Crystal, Space group, Method, Result
CrMgO12P3Ti, #161, r²SCAN+U+rVV10, formation energy per atom -2.72 eV atom⁻¹
CrO32S8Te7, #1, r2SCAN, incompressibility 30 GPa